When Rb3BiZrO6 (C2) is calculated with r²SCAN+rVV10, the calculated minimum vertical gap between the valence and conduction bands is 1.49 eV.

We ran our DFT code (r²SCAN) on cubic BN, doped with 10^19.5 cm⁻³ Be, grown at 1500 °C with anion share 1 and found that its log₁₀ of the hole density in cm⁻³ is 18.99, its acceptor depth is 0.174 eV, its decimal logarithm of the solubility in atoms per cubic centimetre is 19.46 and its supersaturation of the dopant is 0.0252 eV.

We ran r²SCAN+rVV10 on Ba2AcPb (Fm-3m) and found that its volumetric mass density is 6.95 g/cc, its ΔE vs. competing phases is 438 meV per atom, its E_coh is 2.97 eV/atom and its density of states at the Fermi energy is 1.22 per eV per atom.

We ran r²SCAN on LiSi11BO24 (C2) and found that its high-frequency dielectric constant ε_∞ (r2SCAN) is 2.42.

We ran r²SCAN+rVV10 on Hf3Te2 (I4/mmm) and found that its atomic volume is 24.8 Å³ per atom.

We ran r²SCAN-D4 on LAU-framework SiGeO4 with 4 –NH– linkages and found that its bulk modulus B is 25.7 GPa.

We ran r²SCAN-D4 geometry with van der Waals radii on the MOF Cd(pyz)2GeF6 and found that its pore-limiting diameter is 4.16 Å.

When gallium-doped 4H-SiC with a doping concentration of 10^17 cm⁻³, grown at 1700 °C and anion share 1 is calculated with VASP (PBEsol) (remark: in holes, at the solubility limit), the log10 of the maximum achievable doping in cm⁻³ is 18.44.